First-principles data

Q: What does r2SCAN give for ZrTiN2O [C2/m] (remark: doubtful: the cell and its end members may not have kept one structure)?
A: The enthalpy of mixing ΔH_mix from the C2/m end members Ti₂N₂O and Zr₂N₂O is -39.81 meV atom⁻¹.